Computed values

Task: estimate the rVV10 result for Zr2GeAsTe2 [#115].
Answer: single-crystal elastic constant C33 60.65 GPa, single-crystal elastic constant C44 57.98 GPa, Poisson's ratio (Hill) 0.278, polycrystalline longitudinal sound velocity 4.088 km/s, transverse acoustic velocity vT in polycrystalline form 2.268 km/s and ΘD (elastic) 264.3 K

Q: What does HISS give for FeTi2H2 [#139]?
A: The single-crystal elastic constant C33 is 327.4 GPa, the single-crystal elastic constant C44 is 124.0 GPa, the Poisson's ratio (Hill) is 0.235, the polycrystalline longitudinal sound velocity is 8.039 km/s, the transverse acoustic velocity vT in polycrystalline form is 4.733 km/s and the ΘD (elastic) is 746.2 K.

Task: estimate the BLYP result for IrSrO6I [#149].
Answer: single-crystal elastic constant C33 79.14 GPa, single-crystal elastic constant C44 33.22 GPa, Poisson's ratio (Hill) 0.285, polycrystalline longitudinal sound velocity 4.604 km/s, transverse acoustic velocity vT in polycrystalline form 2.524 km/s and ΘD (elastic) 332.0 K

Q: What does hybrid DFT (HSE06) give for In3Nb [#139]?
A: The single-crystal elastic constant C33 is 199.2 GPa, the single-crystal elastic constant C44 is 57.71 GPa, the Poisson's ratio (Hill) is 0.246, the polycrystalline longitudinal sound velocity is 4.646 km/s, the transverse acoustic velocity vT in polycrystalline form is 2.695 km/s and the ΘD (elastic) is 324.6 K.

Q: What does DFT (PBEsol) give for In2MgP2 [#194]?
A: The single-crystal elastic constant C33 is 127.0 GPa, the single-crystal elastic constant C44 is 25.05 GPa, the Poisson's ratio (Hill) is 0.274, the polycrystalline longitudinal sound velocity is 4.750 km/s, the transverse acoustic velocity vT in polycrystalline form is 2.653 km/s and the ΘD (elastic) is 311.8 K.

Q: What does DFT-LDA give for InSiO3 [P-31m]?
A: The single-crystal elastic constant C33 is 180.8 GPa, the single-crystal elastic constant C44 is 41.50 GPa, the maximum phonon frequency at Γ (simulation cell) is 870.4 cm-1, the Poisson's ratio (Hill) is 0.314, the polycrystalline longitudinal sound velocity is 6.582 km/s and the transverse acoustic velocity vT in polycrystalline form is 3.430 km/s.

Task: estimate the DFT (r2SCAN) result for HfRuIrSi2 [I-4m2].
Answer: single-crystal elastic constant C33 389.7 GPa, single-crystal elastic constant C44 81.80 GPa, Poisson's ratio (Hill) 0.301, polycrystalline longitudinal sound velocity 5.578 km/s, transverse acoustic velocity vT in polycrystalline form 2.974 km/s and ΘD (elastic) 398.4 K

Task: estimate the DFT (PBEsol) result for NaBiOTe [P4/nmm].
Answer: single-crystal elastic constant C33 82.28 GPa, single-crystal elastic constant C44 17.06 GPa, Poisson's ratio (Hill) 0.323, polycrystalline longitudinal sound velocity 3.498 km/s, transverse acoustic velocity vT in polycrystalline form 1.790 km/s and ΘD (elastic) 212.9 K

Task: estimate the hybrid DFT (HSE06) result for Nb2Cr [I4/mcm].
Answer: single-crystal elastic constant C33 256.4 GPa, single-crystal elastic constant C44 25.08 GPa, Poisson's ratio (Hill) 0.420, polycrystalline longitudinal sound velocity 5.475 km/s, transverse acoustic velocity vT in polycrystalline form 2.034 km/s and ΘD (elastic) 271.5 K

Task: estimate the hybrid DFT (HSE06) result for Al2In2NSb3 [#115].
Answer: single-crystal elastic constant C33 86.35 GPa, single-crystal elastic constant C44 35.28 GPa, Poisson's ratio (Hill) 0.292, hardness (Vickers, empirical estimate) 4.590 GPa, polycrystalline longitudinal sound velocity 4.456 km/s and transverse acoustic velocity vT in polycrystalline form 2.413 km/s

Task: estimate the hybrid DFT (HSE06) result for InAlLa2Ba4O2 [#139].
Answer: single-crystal elastic constant C33 69.49 GPa, single-crystal elastic constant C44 33.65 GPa, Poisson's ratio (Hill) 0.255, polycrystalline longitudinal sound velocity 3.738 km/s, transverse acoustic velocity vT in polycrystalline form 2.143 km/s and ΘD (elastic) 227.3 K

Task: estimate the DFT (PBEsol) result for Al3MgSr [#119].
Answer: single-crystal elastic constant C33 113.7 GPa, single-crystal elastic constant C44 46.53 GPa, Poisson's ratio (Hill) 0.200, polycrystalline longitudinal sound velocity 6.060 km/s, transverse acoustic velocity vT in polycrystalline form 3.710 km/s and ΘD (elastic) 428.4 K

Q: What does DFT (PBEsol) give for HfRhCuSi2 [I-4m2]?
A: The single-crystal elastic constant C33 is 306.1 GPa, the single-crystal elastic constant C44 is 84.29 GPa, the unscreened plasma energy averaged over polarisation directions is 3.579 eV, the in-plane Drude plasma frequency is 3.461 eV, the free-carrier plasma energy in the c direction is 3.805 eV and the direction-averaged ρλ is 16.72 10⁻¹⁶ Ω m².

Task: estimate the DFT (PBEsol) result for La4N3 [#139].
Answer: single-crystal elastic constant C33 189.3 GPa, single-crystal elastic constant C44 51.44 GPa, Poisson's ratio (Hill) 0.254, polycrystalline longitudinal sound velocity 5.000 km/s, transverse acoustic velocity vT in polycrystalline form 2.873 km/s and ΘD (elastic) 348.0 K

Task: estimate the DFT (PBEsol) result for TiSiO4 [#186].
Answer: single-crystal elastic constant C33 160.7 GPa, single-crystal elastic constant C44 22.75 GPa, Poisson's ratio (Hill) 0.397, polycrystalline longitudinal sound velocity 8.946 km/s, transverse acoustic velocity vT in polycrystalline form 3.696 km/s and ΘD (elastic) 454.7 K

Q: What does DFT (PBEsol) give for CsLiSnF6 [P312]?
A: The single-crystal elastic constant C33 is 39.20 GPa, the single-crystal elastic constant C44 is 11.21 GPa, the Poisson's ratio (Hill) is 0.309, the polycrystalline longitudinal sound velocity is 3.186 km/s, the transverse acoustic velocity vT in polycrystalline form is 1.675 km/s and the ΘD (elastic) is 211.6 K.

Task: estimate the DFT (PBEsol) result for NbTaTi2C4 [#99].
Answer: single-crystal elastic constant C33 642.0 GPa, single-crystal elastic constant C44 186.6 GPa, Poisson's ratio (Hill) 0.207, polycrystalline longitudinal sound velocity 8.446 km/s, transverse acoustic velocity vT in polycrystalline form 5.135 km/s and ΘD (elastic) 771.5 K

Q: What does DFT (PBEsol) give for Au3AsSe4 [#121]?
A: The single-crystal elastic constant C33 is 75.43 GPa, the single-crystal elastic constant C44 is 18.23 GPa, the maximum phonon frequency at Γ (simulation cell) is 195.3 cm-1, the Poisson's ratio (Hill) is 0.421, the polycrystalline longitudinal sound velocity is 3.244 km/s and the transverse acoustic velocity vT in polycrystalline form is 1.200 km/s.

Task: estimate the DFT (PBEsol) result for Rh2Ir3La [#191].
Answer: single-crystal elastic constant C33 440.4 GPa, single-crystal elastic constant C44 99.15 GPa, unscreened plasma energy averaged over polarisation directions 5.147 eV, in-plane Drude plasma frequency 4.915 eV, free-carrier plasma energy in the c direction 5.581 eV and direction-averaged ρλ 7.841 10⁻¹⁶ Ω m²

Q: What does r²SCAN+rVV10 give for ZrHf2S3Te3 [#156]?
A: The single-crystal elastic constant C33 is 35.27 GPa, the single-crystal elastic constant C44 is 10.66 GPa and the Poisson's ratio (Hill) is 0.222.

Task: estimate the DFT (PBEsol) result for Ag2PbS2 [#164].
Answer: single-crystal elastic constant C33 99.26 GPa, single-crystal elastic constant C44 25.55 GPa, Poisson's ratio (Hill) 0.361, polycrystalline longitudinal sound velocity 3.621 km/s, transverse acoustic velocity vT in polycrystalline form 1.688 km/s and ΘD (elastic) 204.2 K

Task: estimate the DFT (r2SCAN) result for NbS [#187].
Answer: single-crystal elastic constant C33 385.0 GPa, single-crystal elastic constant C44 118.8 GPa, Poisson's ratio (Hill) 0.262, polycrystalline longitudinal sound velocity 7.053 km/s, transverse acoustic velocity vT in polycrystalline form 4.005 km/s and ΘD (elastic) 530.5 K

Task: estimate the DFT (PBEsol) result for Ni2TaSi2 [#139].
Answer: single-crystal elastic constant C33 335.7 GPa, single-crystal elastic constant C44 91.11 GPa, Poisson's ratio (Hill) 0.331, polycrystalline longitudinal sound velocity 5.930 km/s, transverse acoustic velocity vT in polycrystalline form 2.983 km/s and ΘD (elastic) 428.1 K

Q: What does DFT (PBEsol) give for Al2PtIrMg4 [#187]?
A: The single-crystal elastic constant C33 is 122.5 GPa, the single-crystal elastic constant C44 is 49.60 GPa, the Poisson's ratio (Hill) is 0.292, the polycrystalline longitudinal sound velocity is 5.011 km/s, the transverse acoustic velocity vT in polycrystalline form is 2.718 km/s and the ΘD (elastic) is 348.0 K.

Q: What does BEEF-vdW give for Hf2Mo [P-3m1]?
A: The single-crystal elastic constant C33 is 217.6 GPa, the single-crystal elastic constant C44 is 44.66 GPa, the Poisson's ratio (Hill) is 0.368, the polycrystalline longitudinal sound velocity is 3.897 km/s, the transverse acoustic velocity vT in polycrystalline form is 1.779 km/s and the ΘD (elastic) is 221.1 K.

Q: What does hybrid DFT (HSE06) give for PbCdSe2 [#123]?
A: The single-crystal elastic constant C33 is 122.6 GPa, the single-crystal elastic constant C44 is 20.00 GPa, the Poisson's ratio (Hill) is 0.285, the polycrystalline longitudinal sound velocity is 3.517 km/s, the transverse acoustic velocity vT in polycrystalline form is 1.929 km/s and the ΘD (elastic) is 215.4 K.

Task: estimate the DFT (PBEsol) result for WCaBa2O6 [#87].
Answer: single-crystal elastic constant C33 241.3 GPa, single-crystal elastic constant C44 30.02 GPa, Poisson's ratio (Hill) 0.321, polycrystalline longitudinal sound velocity 5.304 km/s, transverse acoustic velocity vT in polycrystalline form 2.723 km/s and ΘD (elastic) 371.5 K

Task: estimate the DFT (PBEsol) result for CdPd6Hf [#123].
Answer: single-crystal elastic constant C33 226.2 GPa, single-crystal elastic constant C44 91.47 GPa, Poisson's ratio (Hill) 0.340, polycrystalline longitudinal sound velocity 4.617 km/s, transverse acoustic velocity vT in polycrystalline form 2.273 km/s and ΘD (elastic) 304.7 K

Q: What does DFT (r2SCAN) give for PtCoO2 [R-3m]?
A: The single-crystal elastic constant C33 is 706.5 GPa, the single-crystal elastic constant C44 is 85.42 GPa, the Poisson's ratio (Hill) is 0.310, the polycrystalline longitudinal sound velocity is 6.024 km/s, the transverse acoustic velocity vT in polycrystalline form is 3.163 km/s and the ΘD (elastic) is 484.5 K.

Task: estimate the DFT (PBEsol) result for Ga4SrBa3Si4 [#187].
Answer: single-crystal elastic constant C33 85.06 GPa, single-crystal elastic constant C44 40.90 GPa, maximum phonon frequency at Γ (simulation cell) 355.6 cm-1, excess enthalpy over a mechanical mixture of P-6m2 SrGaSi and P-6m2 BaGaSi 4.958 meV atom⁻¹, Poisson's ratio (Hill) 0.195 and polycrystalline longitudinal sound velocity 4.777 km/s

Q: What does DFT (PBEsol) give for NbV2RuN4 [P3m1]?
A: The single-crystal elastic constant C33 is 763.3 GPa, the single-crystal elastic constant C44 is 195.5 GPa, the Poisson's ratio (Hill) is 0.266, the polycrystalline longitudinal sound velocity is 8.687 km/s, the transverse acoustic velocity vT in polycrystalline form is 4.908 km/s and the ΘD (elastic) is 773.2 K.

Task: estimate the DFT (PBEsol) result for BaSbBiO6 [#149].
Answer: single-crystal elastic constant C33 90.37 GPa, single-crystal elastic constant C44 31.61 GPa, Poisson's ratio (Hill) 0.314, polycrystalline longitudinal sound velocity 4.543 km/s, transverse acoustic velocity vT in polycrystalline form 2.367 km/s and ΘD (elastic) 309.6 K